Calculated properties

Task: estimate the ωB97X result for ZrPbO3 (R-3c, #167) (remark: doubtful: the step to a band edge, which was taken from another method's bands, may not hold here).
Answer: median optical transition energy 12.50 eV

Q: What does HSE06+BSE give for Al2Ag3NaB2S8 (C2, #5)?
A: The median optical transition energy is 6.199 eV.

Q: What does DFT (r2SCAN) give for SnCuInS3 (Ama2, #40)?
A: The median optical transition energy is 3.722 eV.

Task: estimate the hybrid DFT (HSE06) result for VAgLi2S3Se (Cm, #8).
Answer: median optical transition energy 5.877 eV

Q: What does hybrid DFT (HSE06) give for RbICl6 (R-3m, #166)?
A: The median optical transition energy is 5.554 eV.

Task: estimate the mBEEF result for NaCd2InS4 (I-42m).
Answer: median optical transition energy 6.606 eV

Q: What does TPSS give for VScLaAsO8 (I-4m2, #119)?
A: The median optical transition energy is 7.206 eV.

Q: What does DFT-PBEsol give for Ba3SiS4O (R3m)?
A: The median optical transition energy is 6.171 eV and the alloy formation enthalpy from the P-43m parent compounds Ba3SiO5 and Ba3SiS5 is -24.51 meV/atom.

Q: What does HSE12 give for VS2H (R3m, #160)?
A: The median optical transition energy is 4.760 eV.

Task: estimate the SOGGA11-X result for Ta2SrBaN2O4 (Cm, #8).
Answer: median optical transition energy 9.007 eV

Q: What does TPSS give for wurtzite SiC?
A: The median optical transition energy is 7.338 eV.

Q: What does HSE06+BSE give for Sr2Te5Se (Cmm2, #35)?
A: The median optical transition energy is 3.499 eV.

Q: What does DD-RSH-CAM give for ZnLi2GeS4 (C2, #5)?
A: The median optical transition energy is 8.329 eV.

Q: What does hybrid DFT (HSE06) give for zinc-blende BP (F-43m)?
A: The median optical transition energy is 7.235 eV.

Task: estimate the hybrid DFT (HSE06) result for Mg3SnSTeSe2 (Cm).
Answer: median optical transition energy 4.791 eV and alloy formation enthalpy from the Cm parent compounds Mg3SnSSe3 and Mg3SnSTe3 12.46 meV/atom

Task: estimate the rev-vdW-DF2 result for Se4TeO (C2, #5).
Answer: median optical transition energy 2.602 eV and reciprocal of the direction-averaged inverse hole effective mass 0.490 m₀